Calculated properties

* gaseous AlCl3(py), name: trichloro(pyridine)aluminium: binary-encounter-Bethe (BEB) theory on Hartree-Fock orbitals with an ωB97M-V threshold (remark: not checked against measurements) total electron-impact ionization cross section at 12 eV 0.361 Å²
* gaseous CoO(OH)2, name: dihydroxooxocobalt: binary-encounter-Bethe (BEB) theory on G0W0 levels//ωB97X-D3(BJ) (remark: not checked against measurements) total electron-impact ionization cross section at 12 eV 0.0558 Å², total electron-impact ionization cross section at 15 eV 0.776 Å², total electron-impact ionization cross section at 20 eV 2.38 Å², total electron-impact ionization cross section at 30 eV 4.85 Å², total electron-impact ionization cross section at 50 eV 7.47 Å², total electron-impact ionization cross section at 70 eV 8.49 Å²
* gaseous BEt2Cl, name: chlorodiethylborane: binary-encounter-Bethe (BEB) theory on G0W0 levels//ωB97X-D3(BJ) (remark: not checked against measurements) total electron-impact ionization cross section at 12 eV 0.174 Å², total electron-impact ionization cross section at 15 eV 1.93 Å², total electron-impact ionization cross section at 20 eV 6.07 Å², total electron-impact ionization cross section at 30 eV 12.0 Å², total electron-impact ionization cross section at 50 eV 16.6 Å², total electron-impact ionization cross section at 70 eV 17.5 Å²
* gaseous SnMe3(O2CH), name: (formato)trimethyltin: binary-encounter-Bethe (BEB) theory on G0W0 levels//ωB97X-D3(BJ) (remark: not checked against measurements) total electron-impact ionization cross section at 12 eV 0.495 Å², total electron-impact ionization cross section at 15 eV 2.07 Å², total electron-impact ionization cross section at 20 eV 6.26 Å², total electron-impact ionization cross section at 30 eV 12.4 Å², total electron-impact ionization cross section at 50 eV 17.4 Å², total electron-impact ionization cross section at 70 eV 18.5 Å²